First-principles data

Calculations on ScNaO2 [I41/amd, #141] (pressure: 1.5 GPa) with DFT (PBEsol) yield a volumetric strain of -1.196 %.
With DFT (PBE), we obtain for gamma-MoC [P-6m2, #187] (pressure: 6 GPa) a volumetric strain of -1.659 %.
Calculations on ReSTe [P-6m2, #187] (pressure: 2 GPa) with PBE+D3(BJ) yield a volumetric strain of -3.991 %.
With DFT (PBE), we obtain for TiTa2Nb2N5 [R3m] (at 12 GPa) a volumetric strain of -3.572 %.
With DFT (PBE), we obtain for CaB2SnO6 [R-3, #148] (pressure: 4 GPa) a volumetric strain of -3.348 %.
Calculations on AlScLu2O6 [I4/m, #87] (pressure: 3 GPa) with DFT (r2SCAN) yield a volumetric strain of -1.476 %.
With DFT (r2SCAN), we obtain for Al2Nb3Hf3C4 [P3m1, #156] (pressure: 4 GPa) a volumetric strain of -2.034 %.
Calculations on NiFeVSi [I-4m2, #119] (pressure: 4 GPa) with DFT (PBE) yield a volumetric strain of -1.835 %.
With DFT (r2SCAN), we obtain for Co9NbTa2 [P-3m1, #164] (pressure: 2.5 GPa) a volumetric strain of -0.924 %.
With DFT (r2SCAN), we obtain for AlCu2Ag [R3m, #160] (pressure: 3 GPa) a volumetric strain of -2.100 %.
With DFT (PBEsol), we obtain for ordered In0.25Al0.75N [P3m1, #156] (pressure: 6 GPa) a volumetric strain of -3.098 %.
Calculations on LiAgSb2F12 [R-3m, #166] (pressure: 5 GPa) with DFT (PBEsol) yield a volumetric strain of -10.48 %.
With DFT (PBE), we obtain for TiLaO3 [P-3m1, #164] (pressure: 2.5 GPa) a volumetric strain of -1.934 %.
With DFT (r2SCAN), we obtain for SnCdO2 [P4/nmm, #129] (pressure: 1.5 GPa) a volumetric strain of -2.701 %.
With DFT (PBEsol), we obtain for Zn2CdP2 [P-42m, #111] (pressure: 10 GPa) a volumetric strain of -9.954 %.
With DFT (PBEsol), we obtain for one-dimensional long-period superstructure Cu3Pd [P4/mmm, #123] (pressure: 4.5 GPa) a volumetric strain of -2.365 %.